vdW-DF3-opt2, Reuss's bound, as under hydrostatic pressure gives CuSe3Br [Pmna, no. 53] an incompressibility of 18 GPa.